Calculated properties

the COS adsorption complex on clean W(110) (coverage 0.88 per nm², intact) was studied in rev-vdW-DF2 (remark: at best metastable, as a reacted form is lower in r2SCAN+rVV10), where its shortest bond length between an C atom of the adsorbate and an W atom of the surface equals 2.10 Å.